With TASK, we obtain for MgZn4S5 (Cmc21, no. 36) a calculated VBM–CBM gap of 4.25 eV.